{"compound": "a-InGaZnO₄", "system": "In atom (bonded to 4 O at 2.06 to 2.19 Å), quenched sample no. 6, free of defects", "method": "HSE06 on r2SCAN geometries", "remark": "such values missed their lab check, which had only other elements; a learned potential made the glass; the sign means little, as η is near 1", "quadrupole coupling C_Q of ¹¹⁵In [MHz]": -301}